Computed values

SnGeTe2 in C2/m, +0.75% biaxial strain in the (100) plane; PBE; strain energy per atom 0.650 meV atom⁻¹; mean in-plane normal stress in the tension-positive convention 0.453 GPa
AlVSe4, two-dimensional crystal, under an in-plane biaxial strain of +0.75%; PBE; strain energy per atom 0.837 meV atom⁻¹; average in-plane stress (tensile positive) 0.585 N/m
GeSi2O6 in C2, +4.5% shear strain between [010] and [100]; PBE+D3(BJ); strain energy per atom 2.297 meV atom⁻¹; shear stress σs 1.239 GPa
beta-GaSe in #194, +2% equibiaxial strain in (0001); SevenNet-l3i5+D3(BJ) (machine-learned potential); strain energy per atom 6.414 meV atom⁻¹; mean in-plane normal stress in the tension-positive convention 1.998 GPa
Ca2Pb3Sn3 in #115, -1.5% equibiaxial strain in (001); PBEsol; strain energy per atom 2.106 meV atom⁻¹; mean in-plane normal stress in the tension-positive convention -0.837 GPa
Fe3Co2Ni in #65, +3% [100] uniaxial strain, lateral dimensions fixed; PBEsol (remark: doubtful); strain energy per atom 8.888 meV atom⁻¹
CrPd3Co2O6 in #12, +0.75% equibiaxial strain in (001); PET-OMat-S (machine-learned potential); strain energy per atom 1.179 meV atom⁻¹; mean in-plane normal stress in the tension-positive convention 2.238 GPa
alpha-Al2O3, -3.6% equibiaxial strain in (0001); SevenNet-0 (machine-learned potential); strain energy per atom 40.49 meV atom⁻¹; mean in-plane normal stress in the tension-positive convention -21.60 GPa
ordered BaZr0.5Ti0.5O3 in #123, -0.5% equibiaxial strain in (110); PET-OMAD-S (machine-learned potential); strain energy per atom 0.714 meV atom⁻¹; mean in-plane normal stress in the tension-positive convention -1.709 GPa
TaW3Ag in #8, uniaxial [001] strain of +2%; PET-OMAD-S (machine-learned potential); strain energy per atom 5.639 meV atom⁻¹; tension-positive uniaxial stress 5.488 GPa
MnCr2O4 in #216, -2% equibiaxial strain in (001); SevenNet-0 (machine-learned potential); strain energy per atom 2.763 meV atom⁻¹; mean in-plane normal stress in the tension-positive convention -1.943 GPa
Cs2ZrF4Br2 in P4/mmm, +2% uniaxial strain along [001]; PET-MAD-S 1.6 (machine-learned potential); strain energy per atom 0.572 meV atom⁻¹; tension-positive uniaxial stress 0.363 GPa
TiB in #62, +6.75% shear deformation between [100] and [001]; MACE-MPA-0 (machine-learned potential); strain energy per atom 19.84 meV atom⁻¹; shear stress σs 8.920 GPa
rutile TiO2, -1% equibiaxial strain in (001); PET-MAD-S 1.6 (machine-learned potential); strain energy per atom 2.386 meV atom⁻¹; mean in-plane normal stress in the tension-positive convention -3.740 GPa
trigonal Se, uniaxial [11-20] strain of -0.8%; optB88-vdW; strain energy per atom 0.110 meV atom⁻¹; tension-positive uniaxial stress -0.172 GPa
InGaAl2P4 in P3m1, +3% biaxial strain in the (0001) plane; PET-OMat-S (machine-learned potential); strain energy per atom 19.17 meV atom⁻¹; mean in-plane normal stress in the tension-positive convention 4.381 GPa
Ni3Au2Cd3 in #47, +1.6% equibiaxial strain in (001); PET-OMAD-S (machine-learned potential); strain energy per atom 3.421 meV atom⁻¹; mean in-plane normal stress in the tension-positive convention 2.092 GPa
MgCd2SeTe2 in #156, uniaxial [1-100] strain of -1.6%; PET-OMat-S (machine-learned potential); strain energy per atom 1.069 meV atom⁻¹; tension-positive uniaxial stress -0.632 GPa
Ta6NbC7 in #166, -1% equibiaxial strain in (0001); PET-MAD-S 1.6 (machine-learned potential); strain energy per atom 2.456 meV atom⁻¹; mean in-plane normal stress in the tension-positive convention -3.576 GPa
Cd2SeTe in P3m1, +3% biaxial strain in the (0001) plane; PET-MAD-S 1.6 (machine-learned potential); strain energy per atom 12.04 meV atom⁻¹; mean in-plane normal stress in the tension-positive convention 1.948 GPa
Li2Ni3SbO8 in #166, (0001) biaxial strain, ε∥ = +4.5%, ε⊥ = 0; MACE-MPA-0 (machine-learned potential); strain energy per atom 30.61 meV atom⁻¹; mean in-plane normal stress in the tension-positive convention 9.716 GPa
4H-SiC, +2.4% shear deformation between [11-20] and [1-100]; EDIP (force field); strain energy per atom 2.860 meV atom⁻¹; shear stress σs 3.657 GPa
MgAg2GeTe4 in #82, -1.6% equibiaxial strain in (001); PBEsol; strain energy per atom 2.160 meV atom⁻¹; mean in-plane normal stress in the tension-positive convention -0.689 GPa
BaPbZr2O6 in #25, -3.6% [100] uniaxial strain, lateral dimensions fixed; PBE; strain energy per atom 16.92 meV atom⁻¹; tension-positive uniaxial stress -10.18 GPa